formula & system & theory & remark & result \\
\hline
surface reaction SiH3F_ads → SiH2F_ads + H_ads on NiSi(010) terminated by both Ni and Si atoms (axis convention b < a < c) & - & harmonic transition-state theory on RPBE//rev-vdW-DF2 & the barrier may be too low, as DFT didn't follow the whole path & log₁₀ of the forward rate constant kf (s⁻¹) at 200 °C 11.7; log₁₀ of the forward rate constant kf (s⁻¹) at 300 °C 12.0; log₁₀ of the forward rate constant kf (s⁻¹) at 400 °C 12.2; log10 of the reactive sticking probability at 300 °C -2.2 \\
amorphous SiO2 with 4.1 OH per nm² & band of the Si-O stretch of OH bonded to Si (mixed with the motion of the slab's own bonds; the lower in wavenumber of 2 such; 4 modes per cell) at the reacting site before the step O-H* + O-Ru(C5H5)* → (O)2Ru* + CpH (earlier: RuCp2 binds at O-H and loses Cp as CpH), 1.5 nm² cell & r²SCAN+rVV10 & one small patch, and a learned potential made the glass & mean length of the bonds involved in the stretch 1.624 Å; bond-projected interatomic force constant in Cartesian coordinates 27.5 eV/Å²; contribution of the assigned motion to the band 61 % \\